NbWMo2Se8 (space group Pmm2), As substituting for Se (site 1 of 4), site fraction 1/16 by rev-vdW-DF2 → D(E) averaged from about 0.4 eV below to about 0.4 eV above EF 0.356 states/eV per atom
willemite-II Si3N4 (space group I-43d), neutral N vacancy, 28-atom cell by HSEsol → theoretical largest energy gap near the Fermi level 2.414 eV, theoretical gap between the highest occupied and lowest unoccupied levels 0.000 eV, net μ_spin per cell 1 Bohr magnetons, maximum site-projected spin moment 0.096 Bohr magnetons [experiment: undoped Si3N4 (amorphous): band gap = 5.0 eV (approximate value)]
BiSbTe3 (space group C2/m), sheet, 2 layers by PET-OMAD-S+D3(BJ) (machine-learned potential) → energy of cleavage 0.76 J/m^2
Ba3GaN3, film with its surfaces parallel to the (0001) planes, thickness: approx. 8 Å, indexing: ordered cell, substitution: Al for outermost Ga by DFT (PBEsol) → avg. NN distance rNN 2.207 Å, thickness d from the bottommost to the topmost atom 5.716 Å, substituent–host NN distance in the slab 1.861 Å
La2Sb (space group I4/mmm), neutral H interstitial, 30-atom cell, Sb-rich by PET-OMat-S (machine-learned potential) → E_f -0.61 eV
SnSi3Ge4 (space group R3m), neutral antisite Si on the Sn sublattice, 32-atom simulation cell, with respect to the elemental phases by DFT-LDA (remark: doubtful: it includes the strain energy of another functional's geometry) → E_f 0.08 eV
trirutile-type Li2TiF6(001), film 13.6 angstroms in thickness by r2SCAN meta-GGA → surface energy 0.31 J/m^2
Ga3Te2Se (space group C2/m) by DFT-LDA → volume 27.7 A^3/atom